DFT results

Crystal; Symmetry; Case; Theory; Remark; Result
monoclinic HfO2; -; tantalum–lutetium defect pair (Ta_{Hf}–Lu_{Hf}), charge 0, atom: Ta with 7 O at 1.91 to 2.21 Å, part of the defect; r2SCAN ΔSCF; "such values missed their lab check, which had only other elements; the frozen core may make Ta's shifts 10 to 20% too large"; "core-level Ta 4f binding-energy shift (relative to Ta on Hf's site at charge +1) -0.30 eV; initial-state part of the Ta 4f shift (relative to Ta on Hf's site at charge +1) -0.30 eV; final-state (screening) part of the Ta 4f shift (relative to Ta on Hf's site at charge +1) 0.00 eV"
2H-MoS2; P63/mmc, #194; tantalum–oxygen defect pair (Ta_{Mo}–O_{S}), 2H polytype, at the measured lattice, charge -1, atom: Ta with 1 O at 2.06 Å and 5 S at 2.44 to 2.45 Å, part of the defect; r2SCAN ΔSCF; "such values missed their lab check, which had only other elements; the frozen core may make Ta's shifts 10 to 20% too large"; "core-level Ta 4f binding-energy shift (relative to Ta on Mo's site at charge -1) 0.25 eV; initial-state part of the Ta 4f shift (relative to Ta on Mo's site at charge -1) 0.22 eV; final-state (screening) part of the Ta 4f shift (relative to Ta on Mo's site at charge -1) 0.03 eV"